First-principles data

We ran DD-PBE0 on HSE06 geometries on a cobalt dopant on a gallium site (Co_Ga) in gallium mononitride (charge +1, spin 5/2, about C3v symmetry, nucleus: Ga with 4 N at 1.94 to 1.95 Å, 4.51 Å from the atom with the most spin, mean of 3 alike) (remark: the isotropic part lacks core polarization) and found that its isotropic hyperfine parameter a(⁶⁹Ga) is -0.85 MHz and its axial hyperfine coupling constant b of ⁶⁹Ga (with A∥ = a + 2b) is 0.17 MHz. When Ag on Ga's site in beta-Ga2O3 (space group C2/m) (charge -1, spin 1/2, on the Ga site with 6 O at a mean 2.00 Å, about C1 symmetry, nucleus: Ga with 4 O at 1.81 to 1.87 Å, 3.29 Å from the atom with the most spin) is calculated with PBEsol on HSE06 geometries (remark: the isotropic part lacks core polarization), the isotropic hyperfine parameter a(⁶⁹Ga) is -8.72 MHz and the axial hyperfine coupling constant b of ⁶⁹Ga (with A∥ = a + 2b) is 1.54 MHz.